1. reaction Ru(EtCp)(dmpd)* → Ru(EtCp)* + dmpd* on Ru(0001) precovered with 7.5 O per nm², 1.59 nm² cell, dmpd: 2,4-dimethylpentadienyl: harmonic transition-state theory on optB88-vdW//rev-vdW-DF2 (remark: the same calculation in rev-vdW-DF2 missed its lab check on clean surfaces' barriers; the path may rise further; only an estimate, as no saddle converged; may be too fast, as any rise to the separated fragments isn't counted) base-10 logarithm of the forward reaction rate constant in s⁻¹ at 200 °C -9.3, base-10 logarithm of the forward reaction rate constant in s⁻¹ at 300 °C -5.2, base-10 logarithm of the forward reaction rate constant in s⁻¹ at 400 °C -2.2, base-10 logarithm of the reaction probability per incident gas molecule at 300 °C, if not blocked by the layer -8.9